According to DFT (r2SCAN), the Yb2O2CN2(0001) surface [#164] (top layer O, then Yb) has a direction-averaged surface stress (tensile positive) of 4.8 N/m.